DFT results

| compound | space group | theory | formation energy [eV per atom] |
|---|---|---|---|
| rhombohedral CaPuF6 | R-3m | r2SCAN+U | -3.96 |
| Y2CoNi3As4 | P-4m2 | DFT-r2SCAN | -0.81 |
| orthorhombic Co5RuAl6 | Cmmm | DFT-r2SCAN | -0.57 |
| tetragonal ScZrSn | P4/nmm | DFT-r2SCAN | -0.62 |
| Li3Co2H9 | P63/mmc | DFT-r2SCAN | -0.22 |
| monoclinic KSb3O5 | P21/c | DFT-r2SCAN | -1.54 |
| hexagonal Y2Ir3Ga | P63/mmc | DFT-r2SCAN | -0.90 |
| orthorhombic BaNi2Sn | Pmmn | DFT-r2SCAN | -0.31 |
| cubic MnRuPdAl | F-43m | DFT-r2SCAN | -0.58 |
| Y3ReB7 | Cmcm | DFT-r2SCAN | -0.67 |
| orthorhombic La12Cu5Bi | Immm | DFT-r2SCAN | -0.20 |
| tetragonal Ac2SnO2 | I4/mmm | r2SCAN+rVV10 | -2.72 |
| orthorhombic Nb3Co5 | Cmmm | DFT-r2SCAN | -0.03 |
| V8CN2 | C2/m | DFT-r2SCAN | -0.68 |
| orthorhombic MgGaRhO4 | Imma | DFT-r2SCAN | -1.96 |
| CsMgAlF6 | Imma | DFT-r2SCAN | -3.76 |